With HSE06, we obtain for substitutional indium on the gallium site complexed with substitutional lithium on the gallium site in beta-Ga₂O₃ (remark: the host may rearrange around In_Ga–Li_Ga(+2)) a binding energy of the complex (energy cost of separating the pair) for Fermi level at the host's own trapped hole's level of 0.31 eV.